Calculated properties

Q: What does MACE-MPA-0 (machine-learned potential) give for Au2ZnGeTe4 (#121)?
A: The arithmetic mean of the Voigt and Reuss shear moduli is 8.57 GPa, the modulus of elasticity (Hill average) is 24.02 GPa, the elastic tensor component C11 is 46.93 GPa, the elastic tensor component C12 is 38.18 GPa, the elastic tensor component C13 is 36.12 GPa and the elastic tensor component C33 is 48.80 GPa.